With rev-vdW-DF2, we obtain for the band of the O-H stretch of hydrogen-bonded OH bonded to Al and Hf (one mode per cell) at the reacting site after the step O-H* + HfCl4 → O-HfCl3* + HCl on AlN(10$\bar{1}$0) fully covered with Al–OH and N–H groups (one adsorbate per top-layer Al or N) (0.9 nm² surface cell) (remark: the product may have lower forms) a harmonic vibrational wavenumber ν̃ of 3308 cm-1.